The N-F pair (N_O–F_i) in quartz (SiO2) (#154) (charge -1, C1 symmetry, atom: the defect's N, with 2 Si as neighbours) was studied in DFT-r2SCAN, where its Si–N–Si bond angle equals 126 deg.
Within DFT-r2SCAN, F on O's site next to N on O's site in Si2N2O (Cmc21) (charge 0, Cs symmetry, atom: the defect's N, with 2 Si as neighbours) is found to have a Si–N–Si bond angle of 140 deg.
Within DFT-r2SCAN, C on Si's site next to interstitial N in diamond cubic Si (Fd-3m) (charge -1, Cs symmetry, atom: the defect's N, with 2 Si as neighbours) is found to have a Si–N–Si bond angle of 147 deg.